Within PET-OMat-S+D3(BJ) (machine-learned potential), ordered In0.8Ga0.2P0.8Sb0.2 in Imm2 is found to have a formation energy from the elements of -0.15 eV per atom. Within GGA-PBEsol, the (001) surface of wolframite-type gallium tantalate (5.0 Å thick film) is found to have an electron affinity of 4.17 eV. A sheet of As2O3 was studied in GGA-PBEsol, where its electron affinity equals 2.41 eV. Neutral antisite Ta on the vanadium sublattice (site 2 of 2) in TaHfVC3 in P3m1 (48 atoms per supercell) was studied in TM, where its density of states within about 0.4 eV of the Fermi energy equals 0.337 states/eV per atom. The (001) surface of Zr2O in P4_2/mnm (6.5 Å thick film) was studied in DFT-LDA, where its calculated bandgap energy equals 0.00 eV. Within GGA-PBEsol, the (0001) surface of SnGa2Mn2 in P-3m1 (5.0 Å thick film) is found to have a mean NN distance of 2.630 angstrom, an extent of the slab's atomic coordinates along the surface normal of 3.646 angstrom and a minimum distance between any two atoms of 2.601 angstrom. A neutral As-site vacancy in ordered In0.25Al0.75P0.75As0.25 in Cm (48 atoms per supercell) was studied in PBEsol+D3(BJ), where its calculated widest gap in the density of states around E_F equals 0.735 eV and its calculated occupied-unoccupied gap equals 0.080 eV. Within r²SCAN, the (100) surface of Zr6B2CS3 in C2/m (22.5 Å thick film) is found to have a calculated bandgap energy of 0.00 eV.